Calculated properties

compound & space group & functional & energy separation between the two highest valence bands [eV] \\
\hline
CsK$_{2}$HgBr$_{5}$ & Immm, orthorhombic & r2SCAN+rVV10 & 0.29 \\
Ba$_{2}$SeF$_{2}$ & Fddd, orthorhombic & r2SCAN+rVV10 & 0.00 \\
C14H13N5OZn & P-1 & r2SCAN+rVV10 & 0.04 \\
Er$_{2}$SiO$_{4}$S & Cmce, orthorhombic & r²SCAN & 0.14 \\
K$_{5}$TaO$_{5}$ & C2/c, monoclinic & r²SCAN & 0.00 \\
KPaO$_{2}$S & P4mm, tetragonal & r²SCAN & 0.00 \\
CsTlAg$_{2}$Cl$_{4}$ & I222, orthorhombic & r2SCAN+rVV10 & 0.62 \\
K3LiAs2O7 & C2221 & r²SCAN & 0.00 \\